Task: estimate the HSE06 result for Hg1 Mg2 Sb2 (space group P3m1).
Answer: calculated band gap 0.00 eV

Q: What does r²SCAN+rVV10 give for Br1 Ir1 Te1 (space group R-3) (spin polarisation off)?
A: The average volume per atom is 24.7 Å³ per atom.

Q: What does r2SCAN give for Eu1 F3 H1 Mg1 (space group Cmc21)?
A: The magnetization M is 1.17 μ_B/atom.

Q: What does PBE give for LiBe2H5 (space group P21)?
A: The average volume per atom is 8.3 Å³ per atom.

Task: estimate the r2SCAN result for NiTi3N4 (space group P21/m).
Answer: average volume per atom 10.4 Å³ per atom

Q: What does r²SCAN+rVV10 give for LaLuBi (space group I4/mmm)?
A: The formation energy is -0.79 eV/atom.

Q: What does r²SCAN+U give for Fe1 Li4 O5 (space group I4/m)?
A: The average volume per atom is 8.3 Å³ per atom.

Q: What does r²SCAN+U+rVV10 give for Li7V2O2Br9 (space group C2/m) (remark: the magnetic order is undecided)?
A: The magnetization M is 0.20 μ_B/atom.

Task: estimate the rev-vdW-DF2 result for S (space group R-3).
Answer: D_calc 2.33 g/cm^3 and decomposition energy ΔE_d (compound minus competing phases) 31 meV/atom
When it is measured, the density is 2.14 g/cm³ (epsilon rhombohedral (S6 rings)).

Task: estimate the HSE06 result for Li1 Rb1 Se1 (space group P4/nmm).
Answer: calculated lowest direct bandgap 3.44 eV

Q: What does r²SCAN+D4 give for I5 Te8 Y7 (space group Cm)?
A: The calculated band gap is 1.44 eV.

Q: What does derived from G0W0 with the Bethe-Salpeter equation (from r²SCAN) give for O2 Rb1 Y1 (space group R-3m)?
A: The calculated absolute deviation of the optical gap from 5.2 eV is 0.22 eV.